DFT results

rev-vdW-DF2 gives the magnesium yttrium telluride MgY2Te4 (#166) (on the lattice of MgBi2Te4) a Voigt–Reuss–Hill shear modulus of 17.44 GPa, a Hill-averaged Young's modulus of 43.40 GPa, a C11 of 62.60 GPa, a C12 of 16.22 GPa and a C13 of 14.20 GPa. r2SCAN+rVV10 predicts that FeCoF6 (R-3) has a total magnetic moment per atom of 0.1 μB/atom. LDA gives the manganese germanide Mn7Ge (#225) a total magnetic moment per atom of 2.4 μB/atom. LDA gives Na2SeS (P63mc) (+1.6% biaxial strain in the (10-10) plane) a hole eff. mass (directional harmonic avg.) of 0.522 m₀, a strain energy per atom of 1.294 meV per atom and a mean in-plane stress σ∥ (positive = tensile) of 0.771 GPa.